Simulation summary

crystal	space group	case	theory	onset of strong absorption (10 per μm) [eV]	reflectance at 589 nm [%]	refractive index at 589 nm	extinction coefficient at 589 nm	refractive index at 193 nm	extinction coefficient at 193 nm
Rb2NaAsCl6	Fm-3m	-	PBEsol	3.348	12.81	2.115	0.000	1.373	1.084
Cl1 Se1 Y1	F-43m, No. 216	same cell size and shape as LaSeCl	HSE06	4.079	15.70	2.313	0.000	1.526	1.602